- bare NiAl(110) surface, O atom (bonded to 2 O) of intact adsorbed O3, coverage 1.08 × 10¹⁴ cm⁻²: r2SCAN ΔSCF on r2SCAN+rVV10 geometries (remark: its lab check passed, but had no case like this; at best metastable, as a reacted form is lower) O 1s BE (vs. EF, one-point calibration to experiment) 532.05 eV
- orthorhombic titanium disilicide (TiSi₂) (space group Fddd), 0.2 at% Ti above stoichiometry, a = short axis, b = intermediate axis, c = long axis: r2SCAN + transition-state theory with r2SCAN vibrations (remark: this method missed its lab check on diffusion in compounds; leaves out a mechanism that could be faster; a lower path may exist) diffusion activation energy Q of Si in the c direction at 300 °C (net atomic transport, not tracer) 2.43 eV, base-10 logarithm of the net-transport diffusion coefficient of silicon along [001], as distinct from its tracer value, in cm²/s at 100 °C -34.4, base-10 logarithm of the net-transport diffusion coefficient of silicon along [001], as distinct from its tracer value, in cm²/s at 300 °C -22.9, base-10 logarithm of the net-transport diffusion coefficient of silicon along [001], as distinct from its tracer value, in cm²/s at 400 °C -19.8, D0 of Si for net transport (not tracer), ∥ c 0.03 cm²/s, activation volume ΔV* of the net-transport diffusion coefficient of Si along c (not the tracer coefficient) 0.96 atomic volumes
- Ta(N(CH3)2)3(NH) adsorbed on N-terminated ε-TaN(10-11): rev-vdW-DF2 d_min(Ta–N), adsorbate Ta to surface N 2.31 Å, shortest Ta(adsorbate)–Ta(surface) bond length 2.95 Å, d_min(N–Ta), adsorbate N to surface Ta 2.11 Å, longest tantalum-nitrogen bond length in the adsorbate 2.20 Å, longest carbon-nitrogen bond length in the adsorbate 1.48 Å, C-H bond length of the adsorbed species 1.14 Å
- gas-phase ligand exchange Ru(CH3)Cp(CO)2 + BH3 → RuHCp(CO)2 + BH2CH3: transition-state theory with Eckart tunneling on PBE0-D3(BJ)//ωB97X-D3(BJ) (remark: not checked against measurements) log10 k_HPL at 100 °C (k in cm³/molecule/s) -23.8, log10 k_HPL at 200 °C (k in cm³/molecule/s) -21.6, log10 k_HPL at 300 °C (k in cm³/molecule/s) -20.1, log10 k_HPL at 400 °C (k in cm³/molecule/s) -19.1
- gaseous GaH2⁻, singlet, anion of: gallium dihydride: ωB97X-D3(BJ) Ga–H interatomic distance (central atom to ligand) 1.705 Å, angle between two Ga–H bonds 94 deg
- non-crystalline In–Ga–Zn oxide with [In]:[Ga]:[Zn] = 1:3:2, In atom (neighbours O at 2.05, 2.12, 2.13, 2.17 and 2.29 Å; nearest metal Ga at 3.06 Å; 5.7 Å from the defect) at an O vacancy (charge +1; the missing O was bonded to 2 Ga and 2 Zn; nearest metals Zn at 1.4 Å, Ga at 1.8 Å, Zn at 2.3 Å, Ga at 2.3 Å and Ga at 3.4 Å): LAK on r2SCAN geometries (remark: a learned potential made the glass; this form is never the stable one in HSE06) local s spin magnetization inside the PAW sphere 0.001 electrons, spin-up minus spin-down p occupancy of the atom's PAW sphere 0.000 electrons, d-projected spin population within the atomic PAW sphere 0.000 electrons
- attack of an F⁻ ion on GeH(GeH₃)₂–H (a cluster mimicking germanium) with Ge–H bond cleavage under aqueous conditions, no further explicit waters, etchant at 1 mol/L, direct path with no adduct: PBE0-D3(BJ)/SMD//B3LYP-D4 (remark: this method missed its lab check; no saddle was found, so a constrained structure stands in for it; in ωB97M-V/SMD it lies below a neighboring minimum, so is no barrier from that side; with so few waters the separated reactants lie too high, so the etchant seems too reactive) ΔG(separated reactants → TS, 25 °C) for concerted Ge–F formation and Ge–H cleavage 117.6 kJ mol⁻¹
- a-Si₂N₂O with NH₂, OH and NH surface densities of 1.7, 3.4 and 3.4 nm⁻², reaction O-H* + Ru(tmm)(CO)3 → O-Ru(CO)3(tmm·H)* (Ru(tmm)(CO)3 = tricarbonyl(trimethylenemethane)ruthenium), lateral cell area 1.18 nm², under 10 Pa of gas: transition-state theory on HSE06-D3(BJ)//r2SCAN+rVV10 (remark: r2SCAN+rVV10 missed its lab check on sticking probabilities; its edge-sharing tetrahedra may be unusually reactive; one patch of a glass that a learned potential made; the slab has a lower form) Arrhenius activation energy for reaction from the adsorbed state (250 °C) 1.10 eV, log10 of the rate constant from the adsorbed state in s⁻¹ at 250 °C 1.9, log10(k_rev/s⁻¹) at 250 °C 5.3, log10 of the one-way (forward) rate per site in s⁻¹ at 250 °C, with no reverse reaction -4.6
- Si(110), with one H on each top Si atom, band of the Si-H stretch of SiH bonded to three Si (the higher in wavenumber of 2 such; one mode per cell) at the reacting site after the step Si-H* + SiMe3(NMe2) → Si-SiMe3* + HNMe2, 1.3 nm² cell: r2SCAN+rVV10 (remark: the product may have lower forms) d_avg of the bonds involved in the stretching mode 1.486 Å, Cartesian force constant of the bonded pair projected onto the bond axis 16.4 eV/Å²
- a Ga dangling bond (backed by three N) near the interface of Al2SiO5 on GaN(0001), 0.8 Å into the GaN from interface 1, the Ga face, (0001), of GaN against Al2SiO5: HSE06 (remark: one site in one model; this method failed its lab check on Si and SiC) effective correlation energy U_eff at charge state 0 0.61 eV
- otherwise H-covered 4H-SiC(11-20), reaction C2H2(g) → C2H2* (addition to dangling bonds; one C atom bonds to each site) at two top atoms that surface each other across a trough (bare Si and bare C), 1.07 nm² cell: r2SCAN+rVV10 ΔZPE of reaction (separated reactants → product) 0.20 eV
- am-SiO₂ with a surface OH concentration of 4.1 per nm², F atom (bonded to Hf; one of 4 alike) of intact adsorbed HfF4, coverage 0.69 × 10¹⁴ cm⁻²: r2SCAN+rVV10 (remark: one small patch, and a learned potential made the glass; the surface is metastable, as it has a lower form) bond length d(F-Hf) 1.89 Å, height above the topmost non-hydrogen atom of the adsorbate-free surface 2.7 Å